DFT results

Compound  Case  Method  Remark  Result
dried amorphous SiO2, with strained, exposed Si and 1.4 free OH per nm²  F atom (bonded to Si of the surface) of reacted WF6 (split into F5W (on O) and F (on Si)), coverage 0.69 per nm²  HSE06 ΔSCF on r2SCAN+rVV10 geometries  not checked against measurements; one small patch, and a learned potential made the glass; the surface is metastable, as it has a lower form; other products may be lower  F 1s core-level shift (CLS) from the line of F bound to W in gas-phase WF₆ -0.85 eV
hydroxylated α-Al₂O₃(0001) slab carrying 15.3 bridging OH groups per square nanometer of surface  F atom (in F3Mo; bonded to Mo; accepting an H bond from O; one of 3 alike) of the adsorbed product of the step O-H* + (O)2MoF4* → (O)3MoF3* + HF (earlier: MoF6 binds at O-H and loses F as HF, then the grafted group loses F as HF to another O-H), coverage 0.73 per nm²  PBEsol ΔSCF on r2SCAN+rVV10 geometries  not checked against measurements; the product may have lower forms  F 1s core-level shift (CLS) from the line of F bound to Mo in gas-phase MoF₆ -4.89 eV
HfO₂(1̄11) (monoclinic, hydroxylated, 2.3 terminal OH nm⁻² + 2.3 bridging OH nm⁻²)  F atom (bonded to S; one of 5 alike) of intact adsorbed SF6, coverage 0.76 per nm²  PBEsol ΔSCF on r2SCAN+rVV10 geometries  not checked against measurements; less sure, as electrons probably drifted into a level that the hole pulls down  F 1s core-level shift (CLS) from the line of F bound to S in gas-phase SF₆ -0.93 eV